r2SCAN with spin–orbit coupling run on GaOF (space group P4_12_12), n-type carriers finished: Seebeck coefficient at 300 K (doping 1e+18 per cm³) = -366 μV/K, Seebeck coefficient at 300 K (doping 1e+19 per cm³) = -179 μV/K, Seebeck coefficient at 300 K (doping 1e+20 per cm³) = -52 μV/K
r2SCAN with spin–orbit coupling run on Ba5SrTe6 (space group C2/m), n-type carriers finished: Seebeck coefficient at 300 K (doping 1e+18 per cm³) = -488 μV/K, Seebeck coefficient at 300 K (doping 1e+19 per cm³) = -293 μV/K, Seebeck coefficient at 300 K (doping 1e+20 per cm³) = -119 μV/K, Seebeck coefficient at 300 K (doping 1e+21 per cm³) = -26 μV/K